Task: estimate the HSE06 result for N_O-F complex near the a-Al<sub>2</sub>O<sub>3</sub>/a-InGaZnO<sub>4</sub> interface (distance from interface 1 into the amorphous InGaZnO<sub>4</sub>: 2.5 Å) (remark: one site in one model).
Answer: total spin magnetization in charge state -1 1 μ_B and largest Hirshfeld-projected spin on any one atom, an N atom, charge state -1 0.67 μ_B

Q: What does HSE06 give for an O vacancy with added 2 H near the interface of amorphous Al2O3 on bixbyite In2O3(001) (7.3 Å into the bixbyite In2O3 from interface 1) (remark: one site in one model; the passivant doesn't stay bonded at the defect)?
A: The total spin magnetization in charge state +3 is 1 μ_B and the largest Hirshfeld-projected spin on any one atom, an In atom, charge state +3 is 0.10 μ_B.

Task: estimate the HSE06 result for interstitial-type H defect near the boundary of non-crystalline Al<sub>2</sub>O<sub>3</sub> on non-crystalline InGa<sub>3</sub>Zn<sub>2</sub>O<sub>8</sub> (amorphous Al<sub>2</sub>O<sub>3</sub> layer, 2.4 Å away from interface 2, bonded to 1 oxygen when the charge is +1 and to 2 aluminum when it is -1) (remark: one site in one model).
Answer: total spin magnetization in charge state 0 1 μ_B, IAO-based partial atomic charge on H at total charge 0 0.05 e and largest Hirshfeld-projected spin on any one atom, an H atom, charge state 0 0.43 μ_B

Task: estimate the HSE06 result for a Ge vacancy near the pseudomorphic Si<sub>0.75</sub>Ge<sub>0.25</sub>/Si(001) interface (7.6 Å from interface 1 on the Si<sub>0.75</sub>Ge<sub>0.25</sub> side, at a site with 2 Ge and 2 Si nearest neighbours) (remark: one site in one model).
Answer: total spin magnetization in charge state +2 0.00 μ_B and closest Si···Ge approach across the vacancy at charge state +2 3.50 Å